Calculated properties

Al5InS2Se4, ultrathin sheet by PET-OMAD-S (machine-learned potential) -> mixing energy relative to isostructural In3Se2S and Al3Se2S sheets 8.180 meV per atom
Al3In3S2Se4, ultrathin sheet by SCAN (remark: doubtful: it includes the strain energy of another functional's geometry) -> mixing energy relative to isostructural In3Se2S and Al3Se2S sheets -11.46 meV per atom
AlIn2Se2S, sheet by SCAN (remark: doubtful: it includes the strain energy of another functional's geometry) -> mixing energy relative to isostructural In3Se2S and Al3Se2S sheets -5.259 meV per atom